DFT results

| crystal | symmetry | system | measured | functional | remark | computed VBM–CBM gap [eV] |
|---|---|---|---|---|---|---|
| monoclinic Hg2Sn4Se3Te3 | P2/m | at 4 GPa | - | HSE06 | - | 0.00 |
| monoclinic Ga2AlInO6 | Cm | +2.4% [100] uniaxial strain | - | r2SCAN | - | 2.75 |
| Mg3CdZn2Te6 | Pm | - | - | r2SCAN | - | 1.78 |
| CoNiGeSi | P21 | -1% biaxial strain in the (001) plane | - | revPBE | - | 0.00 |
| ZrHf3Si4 | Pm | -2.4% biaxial strain in the (001) plane | - | PBEsol | - | 0.00 |
| tetragonal FeMnBa2O6 | P4/mmm | (001) plane strained biaxially by +3% | - | r2SCAN | - | 0.00 |
| HgSnNP | P-6m2 | - | - | rev-vdW-DF2 | - | 0.00 |
| hexagonal PbScPBr2 | P-6m2 | at 1.5 GPa | - | r2SCAN+rVV10 | - | 1.17 |
| trigonal Ge2Sc2S5 | P-3m1 | using the Ge2Ga2S5 cell parameters | - | HSE06 | - | 1.12 |
| orthorhombic ordered Cd0.5Hg0.5S | Pmn2_1 | using the CdHgSe2 cell parameters | - | HSE06 | - | 0.88 |
| tetragonal Ca4PSbO | I4mm | +1.6% biaxial strain in (001), no Poisson relaxation | - | PBEsol | - | 1.12 |
| zirconium monochloride | - | two-dimensional crystal | - | PBE | - | 0.00 |
| W3VS5Se3 | P3m1 | - | - | PBE | - | 0.00 |
| BaSrHf2O6 | Imm2 | at 20 GPa | - | LAK | - | 5.00 |
| orthorhombic Hf2BiKO6 | Amm2 | - | - | SCAN | - | 3.89 |
| rhombohedral antimony telluride | R-3m | (0001) plane strained biaxially by +1% | unstrained Sb2Te3 (tetradymite, R-3m): band gap = 0.3 eV (298 K) | HSE06 | doubtful: the step to a band edge, which was taken from another method's bands, may not hold here | 0.00 |